DFT results

| Formula | Space group | Theory | Calculated largest eigenvalue gap in the neighborhood of the Fermi level [eV] | Calculated E$_{LUMO}$ − E$_{HOMO}$ [eV] |
|---|---|---|---|---|
| cubic IrAsTe | #198 | DD-r2SCANH | 1.349 | 1.349 |